First-principles data

When the reaction Ni(tmeda)* → Ni(CH3N(CH2)CH2CH2N(CH3)CH3)* + H* on Ni2Al3(10-11) (tmeda: tetramethylethylenediamine) is calculated with non-spin-polarized r2SCAN+rVV10//rev-vdW-DF2 (remark: the same calculation in rev-vdW-DF2 missed its lab check; these minima needn't be the lowest), the forward barrier from the local minimum just before the transition state is 1.473 eV and the reverse barrier from the local minimum just after the transition state is 1.603 eV.